[LDA on r2SCAN+rVV10 geometries] free-standing (001) slab of polar orthorhombic (Pca21) HfO₂ with 12 cation layers, bare slab, polar direction along c, face labels follow the polarization of the bulk-truncated structure (remark: not checked against measurements): energy of the uncleaved crystal above the bulk monoclinic phase (space group P21/c) = 48.6 meV per cation